MnPdAu in Cm | r2SCAN | n(Mn 3d) per atom summed over filled states: 5.4 | occupied Mn 3d band centre relative to EF: -3.46 eV | n(Pd 4d) per atom summed over filled states: 9.4 | occupied Pd 4d band centre relative to EF: -2.91 eV | n(Au 5d) per atom summed over filled states: 9.7 | occupied Au 5d band centre relative to EF: -4.83 eV
Rb2CuCo3F12 in P-1 | r2SCAN+U | n(F 2p) per atom summed over filled states: 5.7 | centroid of the occupied F 2p PDOS (E_VBM = 0): -4.14 eV
Al8CaSc3 in R3m | r2SCAN | n(Sc 3d) per atom summed over filled states: 1.9 | occupied Sc 3d band centre relative to EF: -1.42 eV | n(Al 3p) per atom summed over filled states: 2.4 | occupied Al 3p band centre relative to EF: -3.28 eV
Ge2O6V in P21/c | r2SCAN+U | n(O 2p) per atom summed over filled states: 5.0 | centroid of the occupied O 2p PDOS (E_VBM = 0): -3.94 eV